amorphous indium gallium oxide with an atomic In:Ga ratio of 1:2, Ga atom (neighbours O at 1.79, 1.82 and 1.84 Å; H at 1.63 Å; nearest metal In at 3.06 Å; 1.63 Å from the defect) at interstitial H (charge -1; as H on metal; nearest metals Ga at 1.6 Å, In at 1.9 Å, Ga at 2.9 Å, Ga at 3.3 Å and In at 3.6 Å); r2SCAN ΔSCF (remark: not checked against measurements; a learned potential made the glass; usually not the lowest form at this charge; without the cell's charged background, about 0.2 eV higher per unit of positive charge); Ga 2p XPS binding energy shift vs. the mean over Ga atoms in the defect-free film -0.57 eV
amorphous gallium zinc oxide with an atomic Ga:Zn ratio of 2:1, Ga atom (neighbours O at 1.88, 1.89, 1.91 and 2.34 Å; H at 1.58 Å; nearest metal Zn at 2.75 Å; 1.58 Å from the defect) at interstitial H (charge -1; as H on metal; nearest metals Ga at 1.6 Å, Zn at 1.9 Å, Ga at 3.0 Å, Ga at 3.3 Å and Ga at 3.6 Å); r2SCAN ΔSCF (remark: not checked against measurements; a learned potential made the glass; usually not the lowest form at this charge; includes a lasting rearrangement of the glass; without the cell's charged background, about 0.2 eV higher per unit of positive charge); Ga 2p XPS binding energy shift vs. the mean over Ga atoms in the defect-free film 0.00 eV
amorphous Ga-Zn oxide (Ga:Zn = 1:1), Ga atom (with a share of the trapped electrons; neighbours O at 1.86, 1.87 and 1.89 Å; H at 1.53 Å; nearest metal Zn at 2.90 Å; 1.53 Å from the defect) at an O vacancy with one H 3.9 Å away (charge -1; as H on metal; the missing O was bonded to 3 Ga; the metals nearest to the vacant site are Ga at 1.3 Å, Ga at 1.5 Å, Zn at 1.8 Å, Zn at 3.2 Å and Zn at 3.3 Å); r2SCAN ΔSCF (remark: not checked against measurements; a learned potential made the glass; metals trap two of the electrons; without the cell's charged background, about 0.2 eV higher per unit of positive charge); Ga 2p XPS binding energy shift vs. the mean over Ga atoms in the defect-free film -0.33 eV
amorphous In-Ga-Zn-O (In:Ga:Zn = 3:2:1), Ga atom (neighbours O at 1.91, 1.91, 1.92, 1.95 and 2.01 Å; nearest metal In at 3.08 Å), non-defective cell, melt-quench realization 5; r2SCAN ΔSCF (remark: not checked against measurements; a learned potential made the glass); Ga 2p XPS binding energy shift vs. the mean over Ga atoms in the defect-free film 0.10 eV
Ga2O3 in the amorphous phase, Ga atom (with a share of the trapped electrons; neighbours O at 1.85, 1.87 and 1.90 Å; nearest metal Ga at 2.44 Å; 3.36 Å from the defect) at interstitial H (charge -1; as a hydroxyl; nearest metals Ga at 2.4 Å, Ga at 2.6 Å, Ga at 3.0 Å, Ga at 3.4 Å and Ga at 3.4 Å); LAK ΔSCF on r2SCAN geometries (remark: not checked against measurements; a learned potential made the glass; metals trap two of the electrons; includes a lasting rearrangement of the glass; without the cell's charged background, about 0.2 eV higher per unit of positive charge); Ga 2p XPS binding energy shift vs. the mean over Ga atoms in the defect-free film -1.24 eV
amorphous indium gallium oxide with an atomic In:Ga ratio of 2:1, Ga atom (neighbours O at 1.84, 1.86, 1.96 and 2.03 Å; H at 1.75 Å; nearest metal In at 2.97 Å; 1.75 Å from the defect) at an O vacancy holding one H (charge +1; as H on metal; the missing O was bonded to 2 In and 2 Ga; nearest metals Ga at 2.0 Å, In at 2.0 Å, In at 2.2 Å, Ga at 2.5 Å and Ga at 3.7 Å); LAK ΔSCF on r2SCAN geometries (remark: not checked against measurements; a learned potential made the glass; without the cell's charged background, about 0.2 eV higher per unit of positive charge); Ga 2p XPS binding energy shift vs. the mean over Ga atoms in the defect-free film -0.08 eV
amorphous In-Ga-Zn-O (In:Ga:Zn = 2:3:1), Ga atom (neighbours O at 1.85, 1.87, 2.15 and 2.16 Å; H at 1.58 Å; nearest metal In at 3.29 Å; 1.58 Å from the defect) at an O vacancy holding two H (charge +2; as one H on metal and a hydroxyl; the missing O was bonded to 2 In and 2 Ga; nearest metals Ga at 1.9 Å, Ga at 2.4 Å, In at 2.5 Å, In at 3.0 Å and In at 3.4 Å); HSE06 ΔSCF on r2SCAN geometries (remark: not checked against measurements; a learned potential made the glass; without the cell's charged background, about 0.2 eV higher per unit of positive charge); Ga 2p XPS binding energy shift vs. the mean over Ga atoms in the defect-free film 0.14 eV
zinc-blende GaP (F-43m), N on P's site next to O on P's site, charge +1, atom: Ga with 1 N at 1.96 Å and 2 P at 2.34 Å, 2.0 Å from the defect; PBEsol ΔSCF on r2SCAN geometries (remark: such values missed their lab check, which had only other elements; one k-point can split like atoms by about 0.3 eV); Ga 2p binding energy shift with respect to the pristine bulk 1.06 eV
amorphous In-Ga-Zn-O (In:Ga:Zn = 1:4:1), Ga atom (neighbours O at 1.83, 1.88 and 1.88 Å; H at 1.58 Å; nearest metal Zn at 2.99 Å; 1.58 Å from the defect) at interstitial H (charge -1; as H on metal; nearest metals Ga at 1.6 Å, Ga at 2.1 Å, In at 3.1 Å, Ga at 3.3 Å and Ga at 3.4 Å); r2SCAN ΔSCF (remark: not checked against measurements; a learned potential made the glass; usually not the lowest form at this charge; includes a lasting rearrangement of the glass; without the cell's charged background, about 0.2 eV higher per unit of positive charge); Ga 2p XPS binding energy shift vs. the mean over Ga atoms in the defect-free film 0.17 eV
amorphous In-Ga-Zn-O (In:Ga:Zn = 1:2:1), Ga atom (with a share of the trapped electrons; neighbours O at 1.89, 1.94 and 1.95 Å; nearest metal In at 2.81 Å; 1.81 Å from the defect) at an O vacancy with one H 3.9 Å away (charge -1; as H on metal; the missing O was bonded to 1 In, 2 Ga and 1 Zn; the metals nearest to the vacant site are Ga at 1.8 Å, In at 2.0 Å, In at 2.2 Å, Zn at 2.5 Å and In at 3.2 Å); HSE06 ΔSCF on r2SCAN geometries (remark: not checked against measurements; a learned potential made the glass; the structure isn't a minimum in HSE06; metals trap two of the electrons, and in HSE06 such forms are almost never as stable as charge +1; without the cell's charged background, about 0.2 eV higher per unit of positive charge); Ga 2p XPS binding energy shift vs. the mean over Ga atoms in the defect-free film -0.87 eV
amorphous gallium zinc oxide with an atomic Ga:Zn ratio of 5:1, Ga atom (neighbours O at 1.81, 1.85 and 1.85 Å; H at 1.62 Å; nearest metal Ga at 3.09 Å; 1.62 Å from the defect) at an O vacancy holding two H (charge 0; as two H on metals; the missing O was bonded to 3 Ga; nearest metals Ga at 1.8 Å, Ga at 2.1 Å, Ga at 2.2 Å, Ga at 3.1 Å and Zn at 3.4 Å); HSE06 ΔSCF on r2SCAN geometries (remark: not checked against measurements; a learned potential made the glass); Ga 2p XPS binding energy shift vs. the mean over Ga atoms in the defect-free film -0.24 eV
zinc-blende GaAs (F-43m), Cu on Ga's site next to a vacancy of As, charge +1, atom: Ga with 3 As at 2.39 to 2.40 Å, 3.0 Å from the defect; PBEsol ΔSCF on r2SCAN geometries (remark: such values missed their lab check, which had only other elements; one k-point can split like atoms by about 0.3 eV; less sure, as charge may have moved towards the hole); Ga 2p binding energy shift with respect to the pristine bulk 0.73 eV
amorphous In-Ga-Zn-O (In:Ga:Zn = 1:3:2), Ga atom (with a share of the trapped electrons; neighbours O at 1.86, 1.87 and 1.92 Å; nearest metal Zn at 2.62 Å; 1.54 Å from the defect) at an O vacancy (charge 0; the missing O was bonded to 2 Ga and 1 Zn; nearest metals Ga at 1.5 Å, Ga at 1.5 Å, Zn at 2.0 Å, Ga at 2.9 Å and Zn at 3.5 Å); HSE06 ΔSCF on r2SCAN geometries (remark: not checked against measurements; a learned potential made the glass); Ga 2p XPS binding energy shift vs. the mean over Ga atoms in the defect-free film 0.11 eV
model 2 of the amorphous SiO2/amorphous InGaZnO4 heterostructure, Ga atom (bonded to 5 O at 1.85 to 2.13 Å; 2.7 Å from the defect's centre; 4.3 Å into the amorphous InGaZnO4 from the interface) at an O vacancy with added F (charge +1; 1.9 Å into the amorphous InGaZnO4 from the interface) in a stack; PBEsol ΔSCF on HSE06 geometries (remark: atoms' shifts narrowly missed their lab check; one small model of the interface); Ga 2p BE shift vs. the same atom without the defect 0.35 eV; initial-state contribution to the Ga 2p core-level shift relative to the same atom without the defect 0.34 eV; final-state contribution to the Ga 2p core-level shift relative to the same atom without the defect 0.01 eV
ordered Hf0.5Zr0.5O2 (Pc), Ga(Hf)-C(O) pair, polar orthorhombic phase, Hf and Zr in alternate (001) planes, charge +3, on the O site with 2 Zr at 2.04 to 2.16 Å and 1 Hf at 2.13 Å, atom: Ga with 4 O at 1.83 to 2.16 Å and 1 C at 1.94 Å, part of the defect; r2SCAN ΔSCF (remark: such values missed their lab check, which had only other elements); Ga 2p binding energy minus that of gallium substituting for hafnium in charge state -1 0.03 eV; initial-state component of the Ga 2p XPS chemical shift, referenced to gallium substituting for hafnium in the -1 charge state 0.23 eV; final-state contribution to the Ga 2p core-level shift relative to Ga on the Hf site in charge state -1 -0.20 eV